TiRuZnSi (space group F-43m) by r²SCAN -> theoretical density 7.43 g/cm³, cohesive energy per atom 4.71 eV/atom
MnAg3 (space group P4/nmm) by r²SCAN -> theoretical density 9.36 g/cm³, decomposition energy (negative if stable) 41 meV atom⁻¹, cohesive energy per atom 2.93 eV/atom, total DOS at the Fermi energy 0.34 per eV per atom
Nd4O5Se (space group P-3m1) by r2SCAN+rVV10 -> theoretical density 7.09 g/cm³, decomposition energy (negative if stable) 9 meV atom⁻¹
LiFePtO4 (space group Imma) by r²SCAN -> theoretical density 6.95 g/cm³, decomposition energy (negative if stable) 19 meV atom⁻¹, cohesive energy per atom 4.70 eV/atom
α-gallium(III) nitride by r²SCAN -> theoretical density 6.09 g/cm³, decomposition energy (negative if stable) -625 meV atom⁻¹, cohesive energy per atom 4.44 eV/atom [lab value: density = 6.095 g/cm³, cohesive energy = 4.48 eV per atom (printed per chemical bond, four bonds per atom pair)]
Mg2GaO2(BO3) (space group C2/c) by r²SCAN -> theoretical density 4.08 g/cm³, cohesive energy per atom 5.59 eV/atom
Nb6PtAl (space group Pm-3) by r²SCAN -> theoretical density 9.34 g/cm³, decomposition energy (negative if stable) 16 meV atom⁻¹, cohesive energy per atom 6.32 eV/atom, total DOS at the Fermi energy 1.33 per eV per atom
lanthanum diiodide (space group I4/mmm) by rev-vdW-DF2 -> theoretical density 6.11 g/cm³, decomposition energy (negative if stable) -31 meV atom⁻¹, total DOS at the Fermi energy 0.43 per eV per atom